Calculated properties

Formula & Case & Theory & Remark & Gallium-71 quadrupolar coupling C_Q [MHz] & EFG tensor asymmetry \\
\hline
amorphous Ga-Zn oxide (Ga:Zn = 5:1) & Ga atom (bonded to 4 O; 3.12 Å from the defect) at an O vacancy with one H 2.1 Å away (charge -1; as H on metal; the missing O was bonded to 3 Ga; the metals nearest to the vacant site are Ga at 1.5 Å, Ga at 1.6 Å, Ga at 2.1 Å, Ga at 3.2 Å and Zn at 3.3 Å) & r²SCAN & such values missed their lab check; a learned potential made the glass; metals trap two of the electrons & 24.3 & 0.57 \\